Calculated properties

PBE0@PBE gives HfPtS4 (P2/m, #10) a theoretical smallest direct gap of 2.437 eV.